DFT results

| Formula | Case | Functional | Remark | Result |
|---|---|---|---|---|
| amorphous multicomponent oxide with In, Ga and Zn cations in a mole ratio of 4:2:3 | O atom (bonded to 2 In and 1 Ga; 2.60 Å from the defect) at interstitial H (charge +1; as a hydroxyl; nearest metals Zn at 2.4 Å, In at 2.4 Å, In at 2.7 Å, In at 2.8 Å and In at 3.0 Å) | LAK on r2SCAN geometries | such values missed their lab check; a learned potential made the glass | oxygen-17 quadrupolar coupling C_Q 3.70 MHz |
| InGaZnO4 with an amorphous structure | O atom (of a hydroxyl; neighbours In at 2.24 Å (which has 5 O), In at 2.28 Å (6 O), In at 2.40 Å (5 O); H at 0.973 Å; 0.97 Å from the defect) at interstitial H (charge -1; as a hydroxyl; nearest metals Zn at 2.4 Å, Zn at 2.6 Å, In at 2.8 Å, In at 2.8 Å and In at 2.9 Å) | DFT-r2SCAN | such values missed their lab check; a learned potential made the glass; it may ionize in a larger cell; metals trap two of the electrons, and in HSE06 such forms are almost never as stable as charge +1 | oxygen-17 quadrupolar coupling C_Q -6.15 MHz; quadrupole asymmetry parameter η 0.36 |
| amorphous GaZnO_x (Ga/Zn = 1/2) | O atom (bonded to 2 Ga and 1 Zn; to 2 Ga and 2 Zn without the defect; 3.54 Å from the defect) at interstitial H (charge -1; as H on metal; nearest metals Ga at 1.6 Å, Zn at 1.8 Å, Zn at 2.8 Å, Ga at 2.9 Å and Ga at 2.9 Å) | HSE06 on r2SCAN geometries | such values missed their lab check; a learned potential made the glass; usually not the lowest form at this charge; the sign means little, as η is near 1 | oxygen-17 quadrupolar coupling C_Q 2.63 MHz |
| amorphous multicomponent oxide with In, Ga and Zn cations in a mole ratio of 1:3:6 | O atom (bonded to 2 In, 1 Ga and 1 Zn; 3.18 Å from the defect) at interstitial H (charge -1; as a hydroxyl; nearest metals Ga at 2.3 Å, Zn at 2.4 Å, Zn at 2.7 Å, Zn at 2.8 Å and In at 3.0 Å) | DFT-r2SCAN | such values missed their lab check; a learned potential made the glass; metals trap two of the electrons, and in HSE06 such forms are almost never as stable as charge +1 | oxygen-17 quadrupolar coupling C_Q -2.62 MHz; quadrupole asymmetry parameter η 0.57 |
| amorphous multicomponent oxide with In, Ga and Zn cations in a mole ratio of 1:4:1 | O atom (bonded to 1 In, 1 Ga and 1 Zn; to 1 In, 1 Ga and 2 Zn without the defect; 3.25 Å from the defect) at interstitial H (charge -1; as a hydroxyl; nearest metals Ga at 2.4 Å, Zn at 2.6 Å, In at 2.8 Å, In at 2.9 Å and Ga at 3.2 Å) | DFT-r2SCAN | such values missed their lab check; a learned potential made the glass; metals trap two of the electrons, and in HSE06 such forms are almost never as stable as charge +1 | oxygen-17 quadrupolar coupling C_Q 4.93 MHz; quadrupole asymmetry parameter η 0.55 |
| amorphous multicomponent oxide with In, Ga and Zn cations in a mole ratio of 2:1:1 | O atom (neighbours Ga at 1.85 Å (which has 5 O), Zn at 2.10 Å (4 O), Zn at 2.10 Å (4 O), In at 2.17 Å (6 O); 2.37 Å from the defect) at interstitial H (charge -1; as H on metal; nearest metals In at 1.8 Å, Zn at 1.9 Å, Zn at 1.9 Å, Zn at 2.3 Å and Ga at 3.2 Å) | LAK on r2SCAN geometries | such values missed their lab check; a learned potential made the glass; usually not the lowest form at this charge | oxygen-17 quadrupolar coupling C_Q 3.22 MHz; quadrupole asymmetry parameter η 0.67 |
| amorphous In-Zn oxide (In:Zn = 1:1) | O atom (bonded to 3 In and 1 Zn; 2.97 Å from the defect) at an O vacancy holding one H (charge +1; as H on metal; the missing O was bonded to 3 In and 1 Zn; nearest metals In at 2.0 Å, In at 2.3 Å, In at 2.5 Å, Zn at 2.6 Å and Zn at 2.6 Å) | LAK on r2SCAN geometries | such values missed their lab check; a learned potential made the glass | oxygen-17 quadrupolar coupling C_Q 1.35 MHz |
| amorphous multicomponent oxide with In, Ga and Zn cations in a mole ratio of 2:2:1 | O atom (bonded to 2 Ga and 1 Zn; 2.89 Å from the defect) at interstitial H (charge -1; as a hydroxyl; nearest metals Ga at 2.3 Å, In at 2.7 Å, Ga at 2.9 Å, In at 2.9 Å and Ga at 2.9 Å) | LAK on r2SCAN geometries | such values missed their lab check; a learned potential made the glass; metals trap two of the electrons, and in HSE06 such forms are almost never as stable as charge +1 | oxygen-17 quadrupolar coupling C_Q 5.42 MHz |